[DD-r²SCAN] beta-Ga2O3 (C2/m), C on O's site next to C on O's site, in its lowest form at each charge (remark: the supercell may bias an open shell's anisotropy; not checked against measurements): minimum principal component of the elastic dipole tensor, charge state -1, Fermi level at the valence band maximum (positive for expansion) = 0.1 eV, intermediate principal value of the elastic dipole tensor (positive = expansive) for charge state -1, Fermi level at the VBM = 13.5 eV, highest principal component of the elastic dipole tensor, P_max (charge state -1, Fermi level at the valence band maximum, positive for expansion of the host) = 14.4 eV